Calculated properties

1. GeTaCSn (#25): optB86b-vdW (remark: doubtful: it includes the strain energy of another functional's geometry) formation energy 0.55 eV/atom